Calculated properties

CaC2-type LuC2 (I4/mmm), (100) facet, 3.5 Å thick film / DFT-PBEsol / work function 3.86 eV
TaNbTe8 (P422), (100) surface, 19.4 Å film / DFT-HSE06 / work function 5.00 eV
Cu4Ni (R-3m), (10-11) facet, 4.3 Å thick film / DFT-PBE / work function 4.64 eV
η-Sn4Au (Ccce), (001) facet, 13.0 Å thick film / DFT-PBEsol / work function 4.25 eV
Nb2STe3, sheet / DFT-PBEsol (remark: doubtful) / work function 5.03 eV
ZrLuSb (I4/mmm), (100) facet, 6.4 Å thick film / DFT-PBE / work function 3.56 eV
SbGaSe2Te (R3m), sheet, 2 monolayers / revPBE+D3(BJ) (remark: doubtful) / work function 4.05 eV
rock-salt ZrN, (110) facet, 11.2 Å thick film / optB88-vdW / work function 3.24 eV [measured: ZrN (Fm-3m): work function = 3.9 eV]